Formula, Space group, Case, Method, Remark, Result
surface-hydroxylated α-Al₂O₃(0001) with bridge-bonded OH at an areal density of 15.3 nm⁻², -, "band of the bend of OH bonded to two Al and Mo (2 modes per cell) at the reacting site after the step O-H* + O-MoF5* → (O)2MoF4* + HF (earlier: MoF6 binds at O-H and loses F as HF), in-plane cell area of 1.4 nm²", DFT (PBEsol), "not checked against measurements; the product may have lower forms; less sure, as it couples to atoms that were held", "infrared intensity (per cell, field normal to the surface) 17 km/mol"
cubic AgTe₃, "Im3̄m, no. 229", r2SCAN-relaxed structure, DFT (PBEsol), "without dispersion, so weakly bound layers or chains may lie too far apart; the lattice has imaginary phonons at 295 K in one or more functionals", mean Fermi velocity 10.4 ×10⁵ m/s
monoclinic HfO₂, -, "Si incorporated on the Hf sublattice, charge +1, spin 1/2, about C1 symmetry, nucleus: O with 3 Hf at 2.07 to 2.19 Å and 1 O at 2.19 Å, with the most spin", r2SCAN on HSE06 geometries, -, quadrupole coupling eQVzz/h of ¹⁷O -6.83 MHz; net spin on the atom (in its Voronoi cell) 0.478 electrons
Ta2N, P-3m1, "randomly placed H atoms on N sites, 12.1 per 100 lattice sites, or 36% of the N sites, atoms at rest, averaged over directions", PBEsol + Kubo-Greenwood, "not checked against measurements; a cell changed shape, which a film might not allow", residual resistivity 124 μΩ cm; residual resistivity per defect concentration 10 μΩ cm per % of sites
two-atom system of uncharged V and Ni in free space, -, "lowest-energy electronic solution found, vs. two non-interacting atoms", scalar-relativistic PBE0, not checked against measurements, interaction energy (0.5 Å apart) 1098.4 eV; interaction energy (0.6 Å apart) 559.2 eV; interaction energy (0.7 Å apart) 304.5 eV; interaction energy (0.8 Å apart) 175.8 eV; interaction energy (0.9 Å apart) 104.0 eV; interaction energy (1 Å apart) 61.20 eV
"Al₃Ti film grown by thermal ALD from successive Ti(CH₃)Cl₃, Al(CH₃)₃ and H₂ exposures, in that order, on Al-terminated Al₃Ti(110)", -, "doses: 10 Pa for 2 s then 100 Pa for 10 s then 100 Pa for 10 s, with 5 s purges", a mean-field microkinetic model on RPBE//rev-vdW-DF2 (worse than guessing on published processes), "this model missed its lab check; the model has no sink for the precursor's carbon, so any that stays limits growth; saturation is unsure, as dense layers rebuild the surface; the cycles deposit an excess of the co-reactant's metal, with solid C favoured; the co-reactant alone keeps depositing its own metal", net Al growth per cycle (400 °C) 4.9 atoms/nm²; net Ti growth per cycle (400 °C) 0.00 atoms/nm²
bare W(110), -, "reaction HfCl4 → HfCl3* + Cl* at a full inhibitor layer of ethanol (bound by EtOH → C2H5O* + ½ H2; 6.7 per nm²), less one molecule per cell,, 1.48 nm² cell", optB88-vdW//r2SCAN+rVV10, "not checked against measurements; from a constrained structure, not a true saddle; the inhibitors move aside, over an unknown barrier; the reference layer relaxed to a lower form; the top may be a constrained point on the way into the layer", "transition-state energy (relative to the separated reactants) 0.19 eV; shift of the transition-state energy by the inhibitor (inhibited less uninhibited surface, each at its best site) 2.63 eV"
overlayer of CH₃ on the Si-terminated hexagonal MoSi₂(101̄1) surface, -, in-plane cell area 1.07 nm², r2SCAN+rVV10//rev-vdW-DF2, not checked against measurements; lies above a mixture of thinner and denser layers in rev-vdW-DF2, mean adsorption energy per adsorbate (negative if bound) (7.5 per nm²) -2.16 eV
amorphous 1:2:1 indium-gallium-zinc oxide, -, "O atom (neighbours Zn at 1.91 Å (which has 4 O), Zn at 1.92 Å (4 O), In at 2.19 Å (4 O), Zn at 2.25 Å (4 O); 2.25 Å from the defect) at an O vacancy holding one H (charge +1; as H on metal; the missing O was bonded to 1 In, 1 Ga and 1 Zn; nearest metals Ga at 1.8 Å, In at 2.1 Å, Zn at 2.5 Å, Ga at 2.8 Å and Zn at 3.4 Å)", r2SCAN ΔSCF, "not checked against measurements; a learned potential made the glass; without the cell's charged background, about 0.2 eV higher per unit of positive charge", core-level O 1s binding-energy shift (relative to its element's mean in the defect-free film) -0.11 eV
gas-phase dissociative ionization e⁻ + AsCl2(OEt) → AsCl(OEt) + Cl⁺ + 2 e⁻, -, -, ωB97M-V//ωB97X-D3(BJ), not checked against measurements, thermochemical threshold energy at 0 K 16.39 eV
bare TiSi₂ (C54) (001), -, "reaction Ru(tmm)(CO)3 → Ru(CO)3* + tmm* (Ru(tmm)(CO)3 = tricarbonyl(trimethylenemethane)ruthenium) at a full inhibitor layer of bis(dimethylamino)dimethylsilane (bound by SiMe2(NMe2)2 → SiC4H12N* + C2H6N*; 1.3 per nm²), less one molecule per cell,, A = 1.57 nm², P = 10 Pa", transition-state theory on rev-vdW-DF2//r2SCAN+rVV10, not checked against measurements; an upper limit; the slab has a lower form; with estimated vibrations, log10 of the reaction probability per collision (250 °C) 0.0
"loss of one O atom from adsorbed HCO to the Co(0001) surface, leaving CH* and O*", -, -, harmonic transition-state theory on RPBE//rev-vdW-DF2, -, "log10 of the forward rate constant in s⁻¹ (200 °C) 4.8; log10 of the forward rate constant in s⁻¹ (300 °C) 6.2; log10 of the forward rate constant in s⁻¹ (400 °C) 7.2; log10 of the backward rate constant in s⁻¹ (300 °C, per site at unit coverages) 0.5"
bare Cu(111) surface, -, "reaction Hhfac → hfac* + H* (by O-H scission; Hhfac = hexafluoroacetylacetone (enol)), A = 0.88 nm², P = 10 Pa", transition-state theory on r2SCAN+rVV10, this method missed its lab check on sticking probabilities; assumes that the H is carried off, "log10 of the net rate per site in s⁻¹, ignoring competing reactions (150 °C) 1.1; log10 of the net rate per site in s⁻¹, ignoring competing reactions (250 °C) 0.8; log10 of the net rate per site in s⁻¹, ignoring competing reactions (350 °C) 0.7; log10 of the net rate per site in s⁻¹, ignoring competing reactions (450 °C) 0.6"
formation of AsH₃ and GaF(OH)₂(H₂O) from HF and Ga(OH)₂(AsH₂)(H₂O) in aqueous solution, -, "1 molar in pure water, molecules treated as undissociated, explicit solvent omitted", ωB97M-V/C-PCM//B3LYP-D4, checked against only a few measurements, Gibbs energy of reaction at 25 °C -43.2 kJ/mol
Si3Ge (P-4m2) with B on 2.08% of the Si sites (7.5×10²⁰ cm⁻³), -, "ordered alloy, periodic array of neutral dopants, site beside 4 Si, at the undoped r2SCAN lattice, site symmetry -42m, no spin-orbit coupling", r2SCAN meta-GGA, "not checked against measurements; another form is close in energy, and other methods may prefer it", "band velocity relative to the undoped band's (corrected for the array's band folding, at the Fermi surface) 0.99; spectral weight kept by the unfolded band (at the Fermi surface) 99 %; share of the band on B (at the Fermi surface) 1.9 %; share of the band on the replaced atom before doping (at the Fermi surface) 1.3 %"
wurtzite AlN with Be on 25% of the cation sites and Ti on 25% of the cation sites, -, "stress-free, one quasi-random Al24Be12Ti12N48 cell", HSE06 hybrid DFT, this method missed its lab check, calculated band gap (counting any defect levels) 3.05 eV
"SiCO glass without hydrogen (carbon content 9 at.%, represented by Si₄₂C₁₀O₆₄)", -, "one H2 molecule, at one cell's lowest site, centred 3 Å from the nearest atom of the undisturbed glass, closest contacts H to O 2.71 Å and H to O 2.80 Å", r2SCAN on r2SCAN+rVV10 geometries, not checked against measurements; the glass is a bond-switching model, "solution energy (from the free gas, negative if bound) -0.04 eV"
the reaction RuCp2* + O* → Ru(Cp)* + cyclo[CH(O)CHCHCHCH]* on Ru(0001) precovered with 5.0 O per nm², -, 1.59 nm² cell, rev-vdW-DF2, "this method missed its lab check on clean surfaces' barriers; a lower path, on which other bonds change too, may exist; the barrier may be too low, as DFT didn't follow the whole path; the clean surface's value is doubtful; only an estimate, as no saddle converged; the clean surface's cell may differ in width", "energy of the transition state less that on the clean surface, both relative to the gas 1.32 eV"
gas-phase dissociation FeCpMe(CO) → FeCp(CO) + CH3, -, -, B2GP-PLYP-D3(BJ)//ωB97X-D3(BJ), not checked against measurements; spin-contaminated, bond dissociation energy at 0 K 2.21 eV
two-atom system of uncharged Ca and Mo in free space, -, "spin-polarized (unrestricted), lowest state found", scalar-relativistic r2SCAN, -, net number of unpaired spins (0.7 Å apart) 0.00; net number of unpaired spins (0.8 Å apart) 0.00; net number of unpaired spins (0.9 Å apart) 0.00; net number of unpaired spins (1 Å apart) 2; net number of unpaired spins (1.1 Å apart) 2; net number of unpaired spins (1.2 Å apart) 2
"wurtzite AlN alloyed with In and Gd at 12.5% and 12.5% of the cation sites, respectively", -, "σ = 0, single SQS configuration, Al₃₆In₆Gd₆N₄₈", r2SCAN meta-GGA, the same calculation in r2SCAN+rVV10 missed its lab check, optical permittivity perpendicular to c 4.97; optical permittivity along c 5.14
cyclo[C(C)CCHCHCH] adsorbed on Al/Sc-terminated Al3Sc(111), -, -, rev-vdW-DF2, this method missed its lab check, formation energy (against CH4(g) and H2(g)) 7.31 eV
gas-phase reaction RuO3 → RuO2 + O, -, -, CCSD(T)//PBE0-D3(BJ), not checked against measurements, bond dissociation enthalpy at 298 K 438.6 kJ/mol
H_i in a-In-Ga-Zn-O (In:Ga:Zn = 3:2:1), -, "174-atom supercell, sample 5", DD-PBE0, a learned potential made the glass; not checked against measurements, "transition level below conduction band (+1/-1, between each charge's most stable site, counting only the hydride at -1) -0.58 eV; transition level below conduction band (+1/-1, between each charge's most stable site) -0.15 eV"